crystal; symmetry; functional; result
CaNiIr; P4122; r2SCAN; ΔHf -0.4 eV per atom
half-Heusler YNiBi; -; PBE; net spin moment 0.0 μB/atom
Mn4FeH; I4/m; r2SCAN; cell volume per atom 11 Å³ per atom
(SBr2)(POBr3); P1, No. 1; r2SCAN+D4; theoretical energy gap 2.1 eV
Ruddlesden–Popper La4Co3O10; I4/mmm, No. 139; r2SCAN; cell volume per atom 12 Å³ per atom
Te2S3Br2; C2, No. 5; r2SCAN+D4; density 4.02 g cm⁻³
CoFeAlO4; Imma; PBE+U; density 4.69 g cm⁻³
gold(I) chloride (AuCl); I41/amd, No. 141; HSE06; theoretical energy gap 3.3 eV
ZnBeGe2N4; P-4m2, No. 115; r2SCANh; "theoretical Eg^dir 3.27 eV; density 5.64 g cm⁻³"
Ca2MnNi6; Imm2; r2SCAN; cell volume per atom 14 Å³ per atom
double perovskite Rb2KScF6; Fm-3m, No. 225; PBE; ΔHf -3.3 eV per atom
CsMgF3; Pm-3m; r2SCAN; "density 4.84 g cm⁻³; energy relative to competing phases 54 meV atom⁻¹; E_coh 4.45 eV per atom"
Ca13Ni2Zn2; Immm, No. 71; r2SCAN; ΔHf 0.0 eV per atom
potassium hexafluorocuprate(III) (K3CuF6); P21/c, No. 14; r2SCAN; ΔHf -2.6 eV per atom
MnZnSi2As4; Pmc21, No. 26; r2SCAN; "largest atomic magnetic moment 4.05 μB; magnetization 0.00 T; energy change from FM to the most stable non-FM ordering -166.3 meV per magnetic atom"
TiMn6Ge6; P6/mmm, No. 191; r2SCAN; cell volume per atom 14 Å³ per atom